Calculated properties

a-InGaZnO4 model prepared by cooling at 270 K/ps, metal with a share of the trapped electrons at an O vacancy (charge 0)
functional: HSE06 on r2SCAN geometries
remark: such values missed their lab check; a learned potential made the glass; some sites may ionize in a larger cell; some sites aren't minima in HSE06; some sites include a lasting rearrangement of the glass
arithmetic mean of the unsigned ⁷¹Ga quadrupole couplings C_Q (eQV_zz/h) at 20 such gallium sites: 20.1 MHz
lowest gallium-71 quadrupolar coupling magnitude C_Q across 20 sites where the atom is gallium: 8.1 MHz
magnitude of the strongest ⁷¹Ga NMR quadrupolar coupling C_Q among 20 such Ga sites: 35.5 MHz
std. dev. (1σ) of abs(C_Q) for ⁷¹Ga over 20 sites where the atom is Ga: 6.5 MHz
size of the quadrupole coupling C_Q of ⁷¹Ga (mean over the 16 sites where it's bonded to 3 O): 20.5 MHz
size of the quadrupole coupling C_Q of ⁷¹Ga (mean over the 4 sites where it's bonded to 4 O): 18.5 MHz